Computed values

At the r²SCAN level, RbKMg6Cd2P6 in Fmm2 shows an electron effective mass of 0.40 m_0.
At the r²SCAN level, GaNbO4 (gallium niobate) in No. 12 shows an electron effective mass of 1.77 m_0.